DFT results

| Compound | Space group | System | Method | Near-Fermi-level density of states (DOS, window half-width ≈ 0.4 eV) [states/eV per atom] |
|---|---|---|---|---|
| Ti4CN3 | R-3m | B substituting for C, 1 in 4 | r2SCAN | 0.356 |
| Pd2Si | No. 157 | - | LDA | 0.204 |
| Ti2Ga | No. 194 | substitutional In impurity at the Ga site, 1 of 12 replaced | PBE | 1.090 |
| Zr2NbMoC4 | No. 2 | substitutional Si impurity at the C site (next to 2 Mo, 1 Nb and 3 Zr), 1 of 16 replaced | r2SCAN | 0.331 |